Computed values

CuV2S4 (Fd-3m), at 4.5 GPa
functional: GGA-PBEsol
density of states within about 0.4 eV of the Fermi level: 0.758 states/eV per atom
largest spin moment on one atom: 0.000 μB

Rb4SnO4 (P-1), +3% uniaxial strain along [100], other dimensions held
functional: WC
energy relative to the unstrained cell: 3.483 meV/atom
uniaxial stress, positive in tension: 1.614 GPa

TaSiGeC (R3m)
functional: PET-OMAD-S (machine-learned potential)
remark: without LO-TO splitting
highest zone-center phonon: 668 cm-1

Y2Sc2AlInN6 (P2/m), -4.5% biaxial strain in the (001) plane, other dimensions held
functional: r2SCAN meta-GGA
remark: doubtful
electron effective mass: 0.38 m_e